DFT results

AlLiS2 (I-42d, No. 122), temperature: 300 | HSE | lattice thermal conductivity in its best direction at 300 K by the Boltzmann equation in HSE06 25.24 W/(m K) | mean lattice thermal conductivity with one isotope of each element at 300 K by the Boltzmann equation in HSE06 21.02 W/(m K) | share of the heat-carrying phonons' scattering that is by four-phonon collisions at 300 K by the Boltzmann equation in HSE06 11.7 % | free path beyond which half of the heat is carried at 300 K by the Boltzmann equation in HSE06 126.2 nm | lattice thermal conductivity along a at 300 K by the Boltzmann equation in HSE06 18.43 W/(m K) | lattice thermal conductivity along b at 300 K by the Boltzmann equation in HSE06 18.43 W/(m K)
Cs2Li2HfO4 (C2/m), temperature: 300 | HSE | lattice thermal conductivity in its best direction at 300 K by the Boltzmann equation in HSE06 0.86 W/(m K) | mean lattice thermal conductivity with one isotope of each element at 300 K by the Boltzmann equation in HSE06 0.77 W/(m K) | share of the heat-carrying phonons' scattering that is by four-phonon collisions at 300 K by the Boltzmann equation in HSE06 22.0 % | free path beyond which half of the heat is carried at 300 K by the Boltzmann equation in HSE06 1.5 nm | lattice thermal conductivity along a at 300 K by the Boltzmann equation in HSE06 0.73 W/(m K) | lattice thermal conductivity along b at 300 K by the Boltzmann equation in HSE06 0.86 W/(m K)
Zn4OS3 (P-43m) | HSE | lattice thermal conductivity in its best direction at 300 K by the Boltzmann equation in HSE06 21.01 W/(m K)
ScGa2RhO6 (R-3m), temperature: 300 | HSE | lattice thermal conductivity in its best direction at 300 K by the Boltzmann equation in HSE06 30.88 W/(m K) | mean lattice thermal conductivity with one isotope of each element at 300 K by the Boltzmann equation in HSE06 25.53 W/(m K) | share of the heat-carrying phonons' scattering that is by four-phonon collisions at 300 K by the Boltzmann equation in HSE06 5.6 % | free path beyond which half of the heat is carried at 300 K by the Boltzmann equation in HSE06 44.7 nm | lattice thermal conductivity along a at 300 K by the Boltzmann equation in HSE06 30.88 W/(m K) | lattice thermal conductivity along b at 300 K by the Boltzmann equation in HSE06 30.88 W/(m K)